DFT results

Calculations on a neutral Se vacancy (next to 2 Ga) in In4Ga3AlSe8 in P-42m (32-atom cell, from the pure elements) with LDA (remark: doubtful: it includes the strain energy of another functional's geometry) yield a defect formation energy of 2.14 eV.

With r²SCAN, we obtain for a neutral Ca interstitial in tetragonal calcium aluminum oxide Ca2AlO4 in I4/mmm (35-atom supercell, elemental reference states) (remark: doubtful) a defect formation energy of -4.32 eV.

Calculations on a neutral Mo-site vacancy (site 1 of 3) in trigonal molybdenum ruthenium nitride Mo7RuN8 in P3m1 (32-atom supercell, elemental reference states) with PET-OMat-S (machine-learned potential) yield a defect formation energy of 0.97 eV.

With MACE-MPA-0+D3(BJ) (machine-learned potential), we obtain for a neutral O vacancy (site 4 of 6) in MgCdZn4O6 in Pm (24-atom cell, from the pure elements) a defect formation energy of 3.14 eV.

With MS0, we obtain for a neutral K interstitial in KInO2 in R-3m (28-atom cell, from the pure elements) (remark: doubtful: it includes the strain energy of another functional's geometry) a defect formation energy of 5.15 eV.

With PBEsol, we obtain for a neutral C interstitial defect in orthorhombic Mo2CrIr5 intermetallic in Amm2 (32-atom supercell, elemental reference states) a defect formation energy of 1.59 eV.

Calculations on a neutral Ga vacancy in AgGaTe2 in R3m (28-atom cell, from the pure elements) with optB88-vdW (remark: doubtful: it includes the strain energy of another functional's geometry) yield a defect formation energy of 0.67 eV.

Calculations on a neutral Mg-on-Au antisite defect (9-fold site) in hexagonal SrMg6Au4 intermetallic in P-6m2 (33-atom supercell, elemental reference states) with PBEsol yield a defect formation energy of 2.49 eV.

Calculations on a neutral Zr-on-Ge antisite defect in orthorhombic ZrTiGeSi3 in C222_1 (36-atom supercell, elemental reference states) with HSE06 (remark: doubtful: it includes the strain energy of another functional's geometry) yield a defect formation energy of 0.98 eV.

Calculations on a neutral Mn-site vacancy (next to 4 Fe and 4 Mn) in cubic manganese iron arsenide Mn2FeAs in F-43m (32-atom supercell, elemental reference states) with optB88-vdW (remark: doubtful: it includes the strain energy of another functional's geometry) yield a defect formation energy of -0.16 eV.

With HSE06, we obtain for a neutral Ra vacancy in Ra2ZnBi2 in C2/c (30-atom cell, from the pure elements) (remark: doubtful: it includes the strain energy of another functional's geometry) a defect formation energy of 3.60 eV.

Calculations on a neutral Ti-site vacancy (15-fold site) in orthorhombic Ti4Al3 intermetallic in Cmmm (aluminum-rich, 28 atoms/cell) with r²SCAN+rVV10 (remark: doubtful: it includes the strain energy of another functional's geometry) yield a defect formation energy of 3.15 eV.

Calculations on a neutral Cu-on-Pd antisite defect (next to 3 Cu, 5 In and 3 Ni) in trigonal PdNiCuIn2 intermetallic in P3m1 (30-atom supercell, elemental reference states) with r²SCAN yield a defect formation energy of 0.77 eV.

With r²SCAN, we obtain for a neutral Cu-site vacancy in tetragonal silver copper vanadium telluride Ag2CuVTe4 in P-42m (32-atom supercell, elemental reference states) (remark: doubtful) a defect formation energy of 0.78 eV.

With HSE06, we obtain for a neutral Li-site vacancy in monoclinic cesium lithium thorium selenide Cs2Li2ThSe4 in C2/m (27-atom supercell, elemental reference states) (remark: doubtful: it includes the strain energy of another functional's geometry) a defect formation energy of 3.67 eV.

With r²SCAN, we obtain for a neutral S-site vacancy (site 2 of 2) in tetragonal titanium disulfide in I4/m (sulfur-rich, 36 atoms/cell) a defect formation energy of 2.03 eV.

With PBEsol, we obtain for a neutral Pd-site vacancy (site 3 of 3) in tetragonal Ba2LaPd4Sn3 intermetallic in P-4m2 (30-atom supercell, elemental reference states) a defect formation energy of 1.47 eV.

With MS0, we obtain for a neutral O vacancy (site 2 of 4) in LaScGe2O7 in C2 (33-atom cell, from the pure elements) (remark: doubtful: it includes the strain energy of another functional's geometry) a defect formation energy of 4.01 eV.

With GAM, we obtain for a neutral Ir-site vacancy in trigonal SrLaIr intermetallic in P3m1 (27-atom supercell, elemental reference states) (remark: doubtful: it includes the strain energy of another functional's geometry) a defect formation energy of -0.14 eV.

With PBEsol, we obtain for a neutral Sr-on-Y antisite (site 1 of 3) in SrY3Zn4 in P4/mmm (32-atom cell, from the pure elements) a defect formation energy of 0.56 eV.

Calculations on a neutral Te-on-Sn antisite defect in hexagonal tin molybdenum telluride SnMoTe4 in P-6m2 (24-atom supercell, elemental reference states) with r²SCAN (remark: doubtful: it includes the strain energy of another functional's geometry) yield a defect formation energy of 0.43 eV.

With LDA, we obtain for a neutral Sc-on-Cr antisite defect in cubic ScWCr4 intermetallic in F-43m (24-atom supercell, elemental reference states) (remark: doubtful: it includes the strain energy of another functional's geometry) a defect formation energy of 1.11 eV.

With AM05, we obtain for a neutral Sb interstitial in Ga6PSb5 in P3m1 (36-atom cell, from the pure elements) (remark: doubtful: it includes the strain energy of another functional's geometry) a defect formation energy of 1.66 eV.

With LDA, we obtain for a neutral Cu interstitial defect in triclinic bismuth(III) selenide in P-1 (bismuth-rich, 30 atoms/cell) (remark: doubtful: it includes the strain energy of another functional's geometry) a defect formation energy of 0.57 eV.